Computed values

AuSi2 (Pbca), +1.5% shear strain between [100] and [001] by DFT (r2SCAN) => mean NN distance 2.391 Å, minimum first-shell distance around Au 2.473 Å, longest Au bond length in the first coordination shell 2.567 Å